Calculated properties

formula  space group  method  remark  result
Ti2Ag  Cmcm  HISS  -  density of states within about 0.4 eV of the Fermi energy 0.559 states/eV per atom; DOS spin polarization near EF -22.78 %; maximum site-projected spin moment 0.988 Bohr magnetons
ordered CGe0.5Si0.5  R3m, no. 160  PBEsol  -  density of states within about 0.2 eV of the Fermi energy 0.233 states/eV per atom
Ag2FeCuAs2O8  P-4, no. 81  r²SCAN  -  total magnetic moment per atom 0.4 Bohr magnetons per atom
Ag2NiAl3  P3m1, no. 156  MACE-MPA-0 (machine-learned potential)  without LO-TO splitting  highest optical phonon frequency at Γ 302 1/cm